Simulation summary

| Compound | Symmetry | Method | Result | measured |
|---|---|---|---|---|
| UOCl3 | Cmcm | r²SCAN+rVV10 | energy of formation -2.44 eV per atom | UOCl3 (phase not stated): formation enthalpy -1140 kJ/mol (298.15 K) |
| HgLu2Se4 | Fd-3m, cubic | r²SCAN+rVV10 | density 7.52 g/cm³; cohesive energy 4.52 eV/atom | - |
| GeHgO4Tl2 | I-42m, tetragonal | r²SCAN+rVV10 | energy of formation -0.98 eV per atom | - |
| GaCH3Cl2 | C2/m | r²SCAN+D4 | net moment 0.00 μB per atom | - |